Calculated properties

Within r2SCAN meta-GGA, Cu migration by the interstitial mechanism in Si2N2O (Cmc21) (path: the lowest for long-range travel along one line, charge 0) (remark: the supercell may bias an open shell's anisotropy; not checked against measurements) is found to have a lowest principal component of the activation elastic dipole tensor, transition state minus the orientation average of the ground state (positive if the crystal expands) of -2.2 eV, a second-largest eigenvalue of the migration dipole tensor P_sad − ⟨P_gs⟩, ground state averaged over its orientations, positive sign for dilation of 2.0 eV and a ΔP_max, largest principal elastic dipole of the transition state after subtracting the orientation-averaged ground-state dipole (positive for dilatation of the crystal) of 2.5 eV.

Hf migration by the interstitial mechanism in ZrSiO4 (I41/amd) (path: the lowest for long-range travel along one line, charge +4) was studied in HSE06 hybrid DFT (remark: not checked against measurements), where its lowest principal component of the activation elastic dipole tensor, transition state minus the orientation average of the ground state (positive if the crystal expands) equals -21.4 eV, its second-largest eigenvalue of the migration dipole tensor P_sad − ⟨P_gs⟩, ground state averaged over its orientations, positive sign for dilation equals 7.6 eV and its ΔP_max, largest principal elastic dipole of the transition state after subtracting the orientation-averaged ground-state dipole (positive for dilatation of the crystal) equals 14.1 eV.

Carbon diffusing interstitially in C-type Sc₂O₃ (path: the lowest for long-range travel, charge -2) was studied in HSE06 hybrid DFT (remark: a rival form or path lies close; not checked against measurements), where its lowest principal component of the activation elastic dipole tensor, transition state minus the orientation average of the ground state (positive if the crystal expands) equals -13.0 eV, its second-largest eigenvalue of the migration dipole tensor P_sad − ⟨P_gs⟩, ground state averaged over its orientations, positive sign for dilation equals -2.1 eV and its ΔP_max, largest principal elastic dipole of the transition state after subtracting the orientation-averaged ground-state dipole (positive for dilatation of the crystal) equals 9.2 eV.

Within r2SCAN meta-GGA, N migration by the vacancy mechanism in zinc-blende InP (F-43m) (path: the lowest for long-range travel, on P's site, paired with a vacancy of P, charge -1) (remark: a rival form or path lies close; this method missed its lab check) is found to have a lowest principal component of the activation elastic dipole tensor, transition state minus the orientation average of the ground state (positive if the crystal expands) of -6.1 eV, a second-largest eigenvalue of the migration dipole tensor P_sad − ⟨P_gs⟩, ground state averaged over its orientations, positive sign for dilation of 5.9 eV and a ΔP_max, largest principal elastic dipole of the transition state after subtracting the orientation-averaged ground-state dipole (positive for dilatation of the crystal) of 11.7 eV.

Within RPBE, vacancy-assisted diffusion of substitutional phosphorus on nitrogen sites in theta-TaN (P6̄m2) (path: the lowest for long-range travel within one plane) (remark: a rival form or path lies close; a doubtful electronic state; not checked against measurements) is found to have a lowest principal component of the activation elastic dipole tensor, transition state minus the orientation average of the ground state (positive if the crystal expands) of -0.2 eV, a second-largest eigenvalue of the migration dipole tensor P_sad − ⟨P_gs⟩, ground state averaged over its orientations, positive sign for dilation of -0.2 eV and a ΔP_max, largest principal elastic dipole of the transition state after subtracting the orientation-averaged ground-state dipole (positive for dilatation of the crystal) of 10.6 eV.

Ruthenium diffusing interstitially in α-quartz GeO₂ (path: the lowest for long-range travel along one line, charge +1) was studied in r2SCAN meta-GGA (remark: the supercell may bias an open shell's anisotropy; not checked against measurements), where its lowest principal component of the activation elastic dipole tensor, transition state minus the orientation average of the ground state (positive if the crystal expands) equals -1.0 eV, its second-largest eigenvalue of the migration dipole tensor P_sad − ⟨P_gs⟩, ground state averaged over its orientations, positive sign for dilation equals 0.5 eV and its ΔP_max, largest principal elastic dipole of the transition state after subtracting the orientation-averaged ground-state dipole (positive for dilatation of the crystal) equals 5.0 eV.

Within RPBE, vacancy-assisted diffusion of substitutional palladium on nickel sites in fcc Ni (path: the lowest for long-range travel) (remark: a rival form or path lies close; this method missed its lab check) is found to have a lowest principal component of the activation elastic dipole tensor, transition state minus the orientation average of the ground state (positive if the crystal expands) of -3.8 eV, a second-largest eigenvalue of the migration dipole tensor P_sad − ⟨P_gs⟩, ground state averaged over its orientations, positive sign for dilation of 1.4 eV and a ΔP_max, largest principal elastic dipole of the transition state after subtracting the orientation-averaged ground-state dipole (positive for dilatation of the crystal) of 7.0 eV.

Iron diffusing interstitially in rocksalt MgO (path: the lowest for long-range travel, charge 0) was studied in r2SCAN meta-GGA (remark: a rival form or path lies close; the supercell may bias an open shell's anisotropy; not checked against measurements), where its lowest principal component of the activation elastic dipole tensor, transition state minus the orientation average of the ground state (positive if the crystal expands) equals -4.6 eV, its second-largest eigenvalue of the migration dipole tensor P_sad − ⟨P_gs⟩, ground state averaged over its orientations, positive sign for dilation equals -1.4 eV and its ΔP_max, largest principal elastic dipole of the transition state after subtracting the orientation-averaged ground-state dipole (positive for dilatation of the crystal) equals 2.7 eV.

Vacancy-assisted diffusion of substitutional chromium on silver sites in Ag (Fm3̄m) (path: the lowest for long-range travel) was studied in RPBE (remark: a rival form or path lies close; the same calculation in PBEsol missed its lab check), where its lowest principal component of the activation elastic dipole tensor, transition state minus the orientation average of the ground state (positive if the crystal expands) equals -0.6 eV, its second-largest eigenvalue of the migration dipole tensor P_sad − ⟨P_gs⟩, ground state averaged over its orientations, positive sign for dilation equals 0.6 eV and its ΔP_max, largest principal elastic dipole of the transition state after subtracting the orientation-averaged ground-state dipole (positive for dilatation of the crystal) equals 4.5 eV.

Within DFT (PBEsol), vacancy-assisted diffusion of substitutional sulfur on oxygen sites in rhombohedral perovskite LaAlO₃ (path: the lowest for long-range travel, charge +2) (remark: rough, as the host's stress is far from linear; a rival form or path lies close; an unconfirmed saddle; not checked against measurements) is found to have a lowest principal component of the activation elastic dipole tensor, transition state minus the orientation average of the ground state (positive if the crystal expands) of -12.8 eV, a second-largest eigenvalue of the migration dipole tensor P_sad − ⟨P_gs⟩, ground state averaged over its orientations, positive sign for dilation of 7.2 eV and a ΔP_max, largest principal elastic dipole of the transition state after subtracting the orientation-averaged ground-state dipole (positive for dilatation of the crystal) of 13.3 eV.

Cobalt diffusing interstitially in c-BN (path: the lowest for long-range travel, charge +1) was studied in DFT (PBEsol) (remark: a rival form or path lies close; not checked against measurements), where its lowest principal component of the activation elastic dipole tensor, transition state minus the orientation average of the ground state (positive if the crystal expands) equals -14.9 eV, its second-largest eigenvalue of the migration dipole tensor P_sad − ⟨P_gs⟩, ground state averaged over its orientations, positive sign for dilation equals 7.1 eV and its ΔP_max, largest principal elastic dipole of the transition state after subtracting the orientation-averaged ground-state dipole (positive for dilatation of the crystal) equals 16.5 eV.

Vacancy-assisted diffusion of substitutional zinc on gold sites in Au (Fm3̄m) (path: the lowest for long-range travel) was studied in DFT (PBEsol) (remark: a rival form or path lies close; this method missed its lab check), where its lowest principal component of the activation elastic dipole tensor, transition state minus the orientation average of the ground state (positive if the crystal expands) equals 0.5 eV, its second-largest eigenvalue of the migration dipole tensor P_sad − ⟨P_gs⟩, ground state averaged over its orientations, positive sign for dilation equals 1.1 eV and its ΔP_max, largest principal elastic dipole of the transition state after subtracting the orientation-averaged ground-state dipole (positive for dilatation of the crystal) equals 5.4 eV.

Co migration by the interstitial mechanism in CaF2 (Fm-3m) (path: the lowest for long-range travel, charge +1) was studied in DFT (PBEsol) (remark: the supercell may bias an open shell's anisotropy; not checked against measurements), where its lowest principal component of the activation elastic dipole tensor, transition state minus the orientation average of the ground state (positive if the crystal expands) equals 1.3 eV, its second-largest eigenvalue of the migration dipole tensor P_sad − ⟨P_gs⟩, ground state averaged over its orientations, positive sign for dilation equals 8.2 eV and its ΔP_max, largest principal elastic dipole of the transition state after subtracting the orientation-averaged ground-state dipole (positive for dilatation of the crystal) equals 13.3 eV.

Within HSE06 hybrid DFT, chlorine diffusing interstitially in sphalerite (ZnS) (path: the lowest for long-range travel, charge -1) (remark: not checked against measurements) is found to have a lowest principal component of the activation elastic dipole tensor, transition state minus the orientation average of the ground state (positive if the crystal expands) of -10.4 eV, a second-largest eigenvalue of the migration dipole tensor P_sad − ⟨P_gs⟩, ground state averaged over its orientations, positive sign for dilation of -5.8 eV and a ΔP_max, largest principal elastic dipole of the transition state after subtracting the orientation-averaged ground-state dipole (positive for dilatation of the crystal) of 9.0 eV.

Within r2SCAN meta-GGA, silicon diffusing interstitially in θ-Al₂O₃ (C2/m) (path: the lowest for long-range travel along one line, charge 0) (remark: not checked against measurements) is found to have a lowest principal component of the activation elastic dipole tensor, transition state minus the orientation average of the ground state (positive if the crystal expands) of -5.9 eV, a second-largest eigenvalue of the migration dipole tensor P_sad − ⟨P_gs⟩, ground state averaged over its orientations, positive sign for dilation of -2.1 eV and a ΔP_max, largest principal elastic dipole of the transition state after subtracting the orientation-averaged ground-state dipole (positive for dilatation of the crystal) of 3.1 eV.

Calcium diffusing interstitially in cubic BAs (path: the lowest for long-range travel, charge +2) was studied in r2SCAN meta-GGA (remark: not checked against measurements), where its lowest principal component of the activation elastic dipole tensor, transition state minus the orientation average of the ground state (positive if the crystal expands) equals -16.9 eV, its second-largest eigenvalue of the migration dipole tensor P_sad − ⟨P_gs⟩, ground state averaged over its orientations, positive sign for dilation equals 12.5 eV and its ΔP_max, largest principal elastic dipole of the transition state after subtracting the orientation-averaged ground-state dipole (positive for dilatation of the crystal) equals 12.5 eV.

Nitrogen diffusing interstitially in wurtzite BeO (P6₃mc) (path: the lowest for long-range travel, charge -1) was studied in r2SCAN meta-GGA (remark: not checked against measurements), where its lowest principal component of the activation elastic dipole tensor, transition state minus the orientation average of the ground state (positive if the crystal expands) equals -9.5 eV, its second-largest eigenvalue of the migration dipole tensor P_sad − ⟨P_gs⟩, ground state averaged over its orientations, positive sign for dilation equals -5.8 eV and its ΔP_max, largest principal elastic dipole of the transition state after subtracting the orientation-averaged ground-state dipole (positive for dilatation of the crystal) equals 15.3 eV.

He migration by the interstitial mechanism in HfSiO4 (I41/amd) (path: the lowest for long-range travel along one line, charge 0) was studied in r2SCAN meta-GGA (remark: not checked against measurements), where its lowest principal component of the activation elastic dipole tensor, transition state minus the orientation average of the ground state (positive if the crystal expands) equals -1.0 eV, its second-largest eigenvalue of the migration dipole tensor P_sad − ⟨P_gs⟩, ground state averaged over its orientations, positive sign for dilation equals -0.2 eV and its ΔP_max, largest principal elastic dipole of the transition state after subtracting the orientation-averaged ground-state dipole (positive for dilatation of the crystal) equals 2.1 eV.

Within DFT (PBEsol), Pd migration by the vacancy mechanism in hcp Co (P63/mmc) (path: the lowest for long-range travel, on Co's site, paired with a vacancy of Co) (remark: a rival form or path lies close; the same calculation in RPBE missed its lab check) is found to have a lowest principal component of the activation elastic dipole tensor, transition state minus the orientation average of the ground state (positive if the crystal expands) of -2.3 eV, a second-largest eigenvalue of the migration dipole tensor P_sad − ⟨P_gs⟩, ground state averaged over its orientations, positive sign for dilation of 3.1 eV and a ΔP_max, largest principal elastic dipole of the transition state after subtracting the orientation-averaged ground-state dipole (positive for dilatation of the crystal) of 6.6 eV.

Calcium diffusing interstitially in hexagonal La₂O₃ (path: the lowest for long-range travel within one plane, charge +2) was studied in r2SCAN meta-GGA (remark: not checked against measurements), where its lowest principal component of the activation elastic dipole tensor, transition state minus the orientation average of the ground state (positive if the crystal expands) equals -0.1 eV, its second-largest eigenvalue of the migration dipole tensor P_sad − ⟨P_gs⟩, ground state averaged over its orientations, positive sign for dilation equals 2.0 eV and its ΔP_max, largest principal elastic dipole of the transition state after subtracting the orientation-averaged ground-state dipole (positive for dilatation of the crystal) equals 21.9 eV.

Platinum diffusing interstitially in anatase TiO₂ (path: the lowest for long-range travel, charge +2) was studied in DFT (PBEsol) (remark: not checked against measurements), where its lowest principal component of the activation elastic dipole tensor, transition state minus the orientation average of the ground state (positive if the crystal expands) equals -1.1 eV, its second-largest eigenvalue of the migration dipole tensor P_sad − ⟨P_gs⟩, ground state averaged over its orientations, positive sign for dilation equals 4.9 eV and its ΔP_max, largest principal elastic dipole of the transition state after subtracting the orientation-averaged ground-state dipole (positive for dilatation of the crystal) equals 10.2 eV.

Vacancy-assisted diffusion of substitutional niobium on tantalum sites in cubic TaC (path: the lowest for long-range travel) was studied in RPBE (remark: a rival form or path lies close; not checked against measurements), where its lowest principal component of the activation elastic dipole tensor, transition state minus the orientation average of the ground state (positive if the crystal expands) equals 1.5 eV, its second-largest eigenvalue of the migration dipole tensor P_sad − ⟨P_gs⟩, ground state averaged over its orientations, positive sign for dilation equals 9.8 eV and its ΔP_max, largest principal elastic dipole of the transition state after subtracting the orientation-averaged ground-state dipole (positive for dilatation of the crystal) equals 34.4 eV.